DFT results

According to DFT-r2SCAN, rhombohedral B₆C(101̄1) (space group R3̄m) (terminated by 2 B over 2 B and C) has a work function of 4.79 eV. At the DFT-r2SCAN level, the (01-12) surface of rhombohedral Ni3Se2 (space group R32) (ending in half a plane of Ni over Ni and Se) shows a work function of 4.91 eV. At the DFT-r2SCAN level, tetragonal LaCo₂As₂(001) (space group I4/mmm) (terminated by As over 2 Co) shows a work function of 4.91 eV. According to DFT-r2SCAN, a (001)-oriented surface of monoclinic Ti₃O₅ (trititanium pentaoxide) (space group C2/m) (terminated by a half-occupied layer of TiO over O) has a work function of 2.88 eV.